Pt3TaTeSe7 (Pm), sheet, 1 layer by r2SCAN+D3(BJ) => mean density of states in a window of roughly ±0.2 eV centred on EF 0.370 states/eV per atom
YIrGa (Pnma), (001) surface, 7.7 Å film by HSE03 => mean density of states in a window of roughly ±0.2 eV centred on EF 0.731 states/eV per atom
AuSrP, slab cut parallel to the (100) plane, thickness ≈ 8 Å, indices referred to the ordered cell, Cu substituted for the outermost Au by r²SCAN => mean density of states in a window of roughly ±0.2 eV centred on EF 0.290 states/eV per atom
TiNiSi-type PtTiGe (0 0 1) surface, 15.0 Å thin film by GGA-PBEsol => mean density of states in a window of roughly ±0.2 eV centred on EF 0.597 states/eV per atom